- HfCuGe2 (space group #129), (112) surface: r2SCAN (remark: on (112), next to Cu and Hf) dissociation barrier of adsorbed CO2 (r2SCAN) 0.56 eV, r2SCAN transition-state energy for CO2 dissociation -0.27 eV
- La2MgSi2 (space group #127), (110) surface: r2SCAN (remark: on (110), nearest to Mg) dissociation barrier of adsorbed CO2 (r2SCAN) 0.38 eV, r2SCAN transition-state energy for CO2 dissociation -2.26 eV
- Zn4Al (space group #166), (0001) surface: r2SCAN (remark: on (0001), next to Zn) dissociation barrier of adsorbed CO2 (r2SCAN) 1.31 eV, dissociative adsorption barrier of gas-phase CO2 (r2SCAN) 1.236 eV, E_ads(dissociated CO2, adjacent fragments, r2SCAN) 0.50 eV, r2SCAN transition-state energy for CO2 dissociation 1.24 eV
- TiTa6W5 (space group Immm), (001) surface: r2SCAN (remark: on the TiTa2W side of (001), next to Ta and Ti) dissociation barrier of adsorbed CO2 (r2SCAN) 0.07 eV, r2SCAN transition-state energy for CO2 dissociation -2.97 eV
- Cu2GeSe2S (space group #44), (010) surface: r2SCAN (remark: on (010), C next to Se, O to Cu and Ge) dissociation barrier of adsorbed CO2 (r2SCAN) 2.21 eV, dissociative adsorption barrier of gas-phase CO2 (r2SCAN) 2.066 eV, E_ads(dissociated CO2, adjacent fragments, r2SCAN) 1.61 eV, r2SCAN transition-state energy for CO2 dissociation 2.07 eV
- Sn2Se3 (space group #164), (0001) surface: r2SCAN (remark: on (0001), C nearest to Sn, O to Se and Sn) dissociation barrier of adsorbed CO2 (r2SCAN) 3.85 eV, dissociative adsorption barrier of gas-phase CO2 (r2SCAN) 3.783 eV, r2SCAN transition-state energy for CO2 dissociation 3.78 eV
- MnCo5Ge3 (space group #193), (10-10) surface: r2SCAN (remark: on the first side of (10−10), next to Co) dissociation barrier of adsorbed CO2 (r2SCAN) 0.69 eV, dissociative adsorption barrier of gas-phase CO2 (r2SCAN) 0.573 eV, r2SCAN transition-state energy for CO2 dissociation 0.57 eV
- Pr2MgIr2 (space group #71), (001) surface: r2SCAN (remark: on (001), nearest to Ir and Mg) dissociation barrier of adsorbed CO2 (r2SCAN) 0.49 eV, E_ads(dissociated CO2, adjacent fragments, r2SCAN) -3.19 eV, r2SCAN transition-state energy for CO2 dissociation -2.33 eV
- Sc4Sb3Te (space group #65), (010) surface: r2SCAN (remark: on the Sc2SbTe side of (010), next to Sc) dissociation barrier of adsorbed CO2 (r2SCAN) 1.20 eV, dissociative adsorption barrier of gas-phase CO2 (r2SCAN) 0.301 eV, E_ads(dissociated CO2, adjacent fragments, r2SCAN) 0.12 eV, r2SCAN transition-state energy for CO2 dissociation 0.30 eV
- BaInBi (space group #156), (11-20) surface: r2SCAN (remark: on (11−20), next to Ba and In) dissociation barrier of adsorbed CO2 (r2SCAN) 1.14 eV, dissociative adsorption barrier of gas-phase CO2 (r2SCAN) 0.36 eV, r2SCAN transition-state energy for CO2 dissociation 0.36 eV
- BeCdSn2As4 (space group #121), (102) surface: r2SCAN (remark: on (102), C nearest to Be, O to As and Be) dissociation barrier of adsorbed CO2 (r2SCAN) 1.68 eV, dissociative adsorption barrier of gas-phase CO2 (r2SCAN) 1.505 eV, r2SCAN transition-state energy for CO2 dissociation 1.50 eV
- NiPdSi (space group #189), (11-21) surface: r2SCAN (remark: on the NiSi side of (11−21), C next to Ni, O to Si) dissociation barrier of adsorbed CO2 (r2SCAN) 0.26 eV